When the gas-phase protolysis Ni(Me-amd)2 + N2H4 → Ni(Me-amd)(NH2NH) + HMe-amd (HMe-amd: N,N'-dimethylacetamidine, Me-amd: N,N'-dimethylacetamidinate) is calculated with transition-state theory with Eckart tunneling on r2SCAN-D4//ωB97X-D3(BJ) (remark: the same calculation in ωB97M-V missed its lab check on rates; overstated, as the saddle lies below the reactants), the log10 of the high-pressure-limit rate constant (cm³ molecule⁻¹ s⁻¹) at 100 °C is -11.9, the log10 of the high-pressure-limit rate constant (cm³ molecule⁻¹ s⁻¹) at 200 °C is -10.9, the log10 of the high-pressure-limit rate constant (cm³ molecule⁻¹ s⁻¹) at 300 °C is -10.7 and the log10 of the high-pressure-limit rate constant (cm³ molecule⁻¹ s⁻¹) at 400 °C is -11.1.
We ran r2SCAN+rVV10 on the band of the rock of NH2 bonded to Al (mixed with the Al-N stretch of NH2 bonded to Al; the lower in wavenumber of 2 such; 2 modes per cell) at the reacting site before the step N-H* + N-Hf(NH2)3* → (N)2Hf(NH2)2* + NH3 (earlier: HfCl4 binds at N-H and loses Cl as HCl, then NH3 replaces the grafted group's Cl with NH2, releasing HCl (three times)) on AlN(10-10), with one NH2 on each top Al and one H on each top N (0.9 nm² cell) (remark: not checked against measurements) and found that its IR band intensity per simulation cell (electric field along the surface normal) is 3.1 km/mol.